Calculated properties

Task: estimate the r2SCAN ΔSCF on r2SCAN+rVV10 geometries result for a surface Hf atom (bonded to 6 O, and to N of the adsorbate; 3.2 Å below the adsorbate-free surface's top heavy atom) beside intact adsorbed HNEtMe on amorphous HfO2 surface at a coverage of 6.7 OH per nm² (at a coverage of 0.84/nm²) (remark: its lab check passed, but had no case like this; one small patch, and a learned potential made the glass; its calibration, in a metal, may not carry over; less sure for a transition metal in a compound).
Answer: Hf 4f7/2 BE (vs. E_vac of the adsorbate-free surface, one-point calibration to experiment) 20.74 eV

Q: What does ωB97M-V//r2SCAN+rVV10 give for the etch step (*O)2Si(OH)2 + H2O(g) → (*O)Si(OH)3 + *OH (H2O breaking the Si-O back bond) on amorphous SiO2 surface with 4.1 OH nm⁻² (initial first coordination shell of one Si: four O neighbors at 1.60, 1.63, 1.64, 1.64 Å, in-plane cell area 1.45 nm²) (remark: r2SCAN+rVV10 missed its lab check on barriers; a higher saddle may lie on the way; one patch of a glass that a learned potential made; one site of one small amorphous model; the surface is metastable, as it has a lower form)?
A: The backward reaction barrier is 1.04 eV.